Simulation summary

bare Ru(0001), reaction Hf(OtBu)4 → Hf(OtBu)3* + OtBu* (Hf(OtBu)4 = tetrakis(tert-butoxo)hafnium), 1.57 nm² cell
functional: optB88-vdW//r2SCAN+rVV10
remark: not checked against measurements
reaction energy to the adsorbed products relative to the separated reactants (annealed surface): -2.72 eV

disordered RuO2 layer on Ru(0001), with 3.8 OH per nm² (a model of ruthenium's native oxide), reaction [C2H3O2]* + HfCl4 → Cl* + [C2H3O2]HfCl3* at a full inhibitor layer of acetic acid (bound by AcOH + OH* → C2H3O2* + H2O; 3.8 per nm²), 1.57 nm² cell
functional: optB88-vdW//r2SCAN+rVV10
remark: not checked against measurements; its electronic state is in doubt; one patch of a glass that a learned potential made; other bonds change too
adsorbed-product state energy with respect to the isolated reactants: -0.09 eV

Nb(110) with a terrace Br coverage of 3.3 nm⁻², etch step *NbBr3 + *Br → NbBr4(g) (the Nb is an adatom, and takes Br from the terrace), 1.23 nm² slab cell
functional: RPBE//r2SCAN+rVV10
remark: not checked against measurements; other bonds change too
energy of reaction to the adsorbed products, desorption energy not included: 0.30 eV

reaction Mo(Cp)* → Mo* + (Cp)* on Si-terminated tetragonal MoSi2(112)
functional: r2SCAN+rVV10//rev-vdW-DF2
remark: this method puts whole depositions too far uphill; the surface itself rearranges
ΔrE for separately adsorbed species: 2.46 eV

bare (110) face of molybdenum, reaction GaMe3 → GaMe2* + Me* (GaMe3 = trimethylgallium) at a full inhibitor layer of aniline (bound by aniline → C6H6N* + ½ H2; 2.6 per nm²), less one molecule per cell,, in-plane cell area 1.54 nm²
functional: rev-vdW-DF2//r2SCAN+rVV10
remark: not checked against measurements
adsorbed-product state energy with respect to the isolated reactants: -2.11 eV

*CH₃C(CH)OH → *CH₃C(C)OH + *H over Ir(111)
functional: r2SCAN+rVV10//rev-vdW-DF2
remark: not checked against measurements
ΔrE for separately adsorbed species: -0.58 eV

cyclo[CH₂CH₂CH₂CH₂CH₂CH₂]* → cyclo[CH₂CH₂CH₂CH₂CH₂CH]* + H* on Rh(111)
functional: rev-vdW-DF2
remark: not checked against measurements
ΔrE for separately adsorbed species: 0.04 eV

reaction SiOC(CH3)(CHC(CH3)(O))* → acac* + Si* on Si-terminated NiSi2(111), acac: acetylacetonate
functional: r2SCAN+rVV10//rev-vdW-DF2
remark: not checked against measurements
ΔrE for separately adsorbed species: 0.31 eV

reaction Al(C2H5)2(EtCp)* → Al(C2H5)2* + (EtCp)* on Al/Co-terminated CoAl(110)
functional: RPBE//rev-vdW-DF2
remark: this method puts whole depositions too far uphill
ΔrE for separately adsorbed species: -0.29 eV

surface decomposition of CH₃CHC* to CH₂CHC* + H* on the Al termination of θ-CuAl₂(001)
functional: RPBE//rev-vdW-DF2
remark: not checked against measurements
ΔrE for separately adsorbed species: 0.27 eV

loss of the cyclic CCHCHCHCH ligand from adsorbed Ni(cyclo-CCHCHCHCH) to the Ni(111) surface, leaving Ni*
functional: r2SCAN+rVV10//rev-vdW-DF2
remark: this method puts whole depositions too far uphill
ΔrE for separately adsorbed species: 0.86 eV

adsorbed WF₆ + adsorbed H → adsorbed WF₅ + adsorbed HF on Si-terminated tetragonal WSi₂(112)
functional: r2SCAN+rVV10//rev-vdW-DF2
remark: this method puts whole depositions too far uphill
ΔrE for separately adsorbed species: 1.06 eV

the reaction SiFI2* → SiI2* + F* on Ni/Si-terminated NiSi(111)
functional: optB88-vdW//rev-vdW-DF2
remark: not checked against measurements; the surface itself rearranges; a bond is so stretched that an adsorbate may be little more than its pieces
ΔrE for separately adsorbed species: -0.53 eV

elementary step cyclo[C(CH₂CH₃)(SiH)CHCHCHCH]* → cyclo[C(CH₂CH₃)(Si)CHCHCHCH]* + H* over Si-terminated IrSi(011) (lattice parameters b < a < c)
functional: optB88-vdW//rev-vdW-DF2
remark: not checked against measurements
ΔrE for separately adsorbed species: 0.13 eV

hydroxylated monoclinic ZrO2(-111), with 4.5 bridging OH per nm², reaction O-H* + (O)2Zr(NMe2)2* → (O)3Zr(NMe2)* + HNMe2 (later ligand exchange; following O-H* + Zr(NMe2)4 → O-Zr(NMe2)3* + HNMe2 and then O-H* + O-Zr(NMe2)3* → (O)2Zr(NMe2)2* + HNMe2; the grafted Zr is bonded to four O of the surface), 1.33 nm² cell
functional: ωB97M-V//r2SCAN+rVV10
remark: not checked against measurements; the initial surface has a lower form
E_rxn to the isolated products, best site sampled: 0.80 eV

amorphous Si3N4 with 4.3 NH2 and 4.3 NH per nm², reaction [CH3O3S]* + Ru(tmm)(CO)3 → [CH3O3S]Ru(tmm)(CO)2* + CO (Ru(tmm)(CO)3 = tricarbonyl(trimethylenemethane)ruthenium) at a full inhibitor layer of methanesulfonic acid (bound by MeSO3H + NH2* → CH3SO3* + NH3; 3.4 per nm²), less one molecule per cell,, 1.16 nm² cell
functional: r2SCAN+rVV10
remark: not checked against measurements; its edge-sharing tetrahedra may be unusually reactive; one patch of a glass that a learned potential made; the slab has a lower form
adsorbed-product state energy with respect to the isolated reactants: 0.83 eV
overall energy change of reaction from isolated reactants to isolated products: 1.01 eV

amorphous phase of HfAl₂O₅, reaction Hf-O + H2O → Hf-OH + H-O of one molecule with one Hf-O bond, for cleavage of one typical Hf–O bond of length 2.08 Å, Hf center bound to 7 O, departing O bound to 1 Al and 3 Hf, angles at O of 100°, 100° and 115° to the bond
functional: rev-vdW-DF2 on r2SCAN+rVV10 geometries
remark: the same calculation in r2SCAN+rVV10 missed its lab check on reaction energies; a learned potential made the glass; other bonds change too; the search is unsure in glasses with a metal; the molecule falls apart with no barrier; the attacked bond doesn't fully break
energy of reaction from the separated gas molecule and glass, negative when energetically favored: 0.07 eV

W(110) at zero adsorbate coverage, etch step CCl4(g) → CCl (on 3 W) + 3 Cl (each on 3 W) (CCl4 breaking its C-Cl bond), 1.13 nm² slab cell
functional: RPBE//r2SCAN+rVV10
remark: not checked against measurements
ΔE from the separated reactants to the product: -6.71 eV

reaction TiI* + H* → Ti* + HI* on Si-terminated TiSi(210) (axes b < c < a)
functional: rev-vdW-DF2
remark: this method puts whole depositions too far uphill
ΔrE for separately adsorbed species: 2.17 eV

bare (111) face of copper, reaction nPrCOOH → C4H7O2* + H* (by C-H scission; nPrCOOH = butanoic acid), in-plane cell area 0.88 nm²
functional: rev-vdW-DF2//r2SCAN+rVV10
remark: not checked against measurements
reaction energy to the adsorbed products relative to the separated reactants (annealed surface): 0.16 eV

H-terminated Si₀.₂₅Ge₀.₇₅(001)-(2×1) at the in-plane lattice parameter of Si (−3.0% strain), reaction H* + H* → H2(g) (recombinative desorption) at the two atoms of one dimer (Si-H and Si-H), in-plane supercell area 2.36 nm²
functional: HSE06-D3(BJ)//r2SCAN+rVV10
remark: not checked against measurements; one random arrangement of the alloy
reaction energy with products at infinite separation: 2.15 eV
E_rxn, adsorbed final state, no desorption: 2.07 eV
desorption energy E_des (gaseous product): 0.08 eV

fluorinated α-Al2O3(0001), with 15.3 bridging F per nm², etch step *AlF3 + *O + HF(g) + HF(g) → *AlF3-F + *O-H + HF(g) (HF splitting its H-F bond over AlF3 and O, with a second HF as the proton's relay), 1.37 nm² cell
functional: ωB97M-V//r2SCAN+rVV10
remark: not checked against measurements; a surface atom is also pulled from its site
ΔEr from isolated reactants to desorbed products: 0.30 eV
energy of the adsorbed products relative to the separated reactants, before desorption: -0.02 eV
desorption energy of the product molecule: 0.32 eV

a-Ta₂O₅ with a surface OH coverage of 4.7 per nm², reaction OH* + BuPO3H2 → O2P(OH)Bu* + H2O (BuPO3H2 = butylphosphonic acid), in-plane cell area 1.27 nm²
functional: optB88-vdW//r2SCAN+rVV10
remark: not checked against measurements; one patch of a glass that a learned potential made; the slab has a lower form
adsorbed-product state energy with respect to the isolated reactants: -2.17 eV
overall energy change of reaction from isolated reactants to isolated products: -0.93 eV
desorption energy E_des of the gas-phase product: 1.24 eV

the reaction HF* → F* + H* on Ru/Si-terminated CsCl-type RuSi(110)
functional: optB88-vdW//rev-vdW-DF2
remark: not checked against measurements
ΔrE for separately adsorbed species: -0.99 eV